Computed values

## Mg3CrO6 (R3)
PBEsol results
bulk elastic modulus: 126 GPa

## CoPtPd2 (Pmm2)
PBEsol results
bulk elastic modulus: 226 GPa

## Li5BiO5 (C2/m)
MACE-MPA-0 (machine-learned potential) results
bulk elastic modulus: 81 GPa

## PtRu5Al6 (Cmmm)
MACE-MPA-0 (machine-learned potential) results
bulk elastic modulus: 213 GPa

## CdZrSi2O7 (C2)
MACE-MPA-0 (machine-learned potential) results
bulk elastic modulus: 135 GPa

## MoAl3 (P63/mmc)
MACE-MPA-0 (machine-learned potential) results
bulk elastic modulus: 171 GPa

## ScCN2F (Cmcm)
PBEsol results
bulk elastic modulus: 75 GPa

## Sc2SbS (R-3m)
LDA results
bulk elastic modulus: 96 GPa